Simulation summary

orthorhombic Nb₃Co₄B₇ in Cmcm, (113) slab
functional: PET-MAD, on structures that it relaxed and DFT didn't
remark: on (113), O next to Co and Nb, H to B and Nb
MLIP activation barrier Ea for dissociation of adsorbed H₂O at MLIP-optimized geometries: 0.63 eV
transition-state energy for H₂O dissociation (MLIP energies and geometries): -0.47 eV

orthorhombic TiTa₃B₄ in Pmm2, (001) slab
functional: PET-MAD, on structures that it relaxed and DFT didn't
remark: on the Ti side of (001), O nearest to Ti, H to B
MLIP activation barrier Ea for dissociation of adsorbed H₂O at MLIP-optimized geometries: 0.20 eV
transition-state energy for H₂O dissociation (MLIP energies and geometries): -0.75 eV

antiperovskite Ti₃TlN, (100) slab
functional: PET-MAD, on structures that it relaxed and DFT didn't
remark: on the Ti2N side of (100), O next to Ti, H to N and Ti
MLIP activation barrier Ea for dissociation of adsorbed H₂O at MLIP-optimized geometries: 0.34 eV
transition-state energy for H₂O dissociation (MLIP energies and geometries): -0.413 eV

Mn3CoB4 in Pm, (012) surface
functional: PET-MAD, on structures that it relaxed and DFT didn't
remark: on the MnB side of (012), O next to Mn, H to B and Mn
MLIP activation barrier Ea for dissociation of adsorbed H₂O at MLIP-optimized geometries: 1.03 eV
transition-state energy for H₂O dissociation (MLIP energies and geometries): -0.059 eV